First-principles data

orthorhombic SiNCl (No. 29) | r2SCAN+rVV10 | average Bader charge of Si: 3.17 e | average Bader charge of N: -2.39 e | average Bader charge of Cl: -0.78 e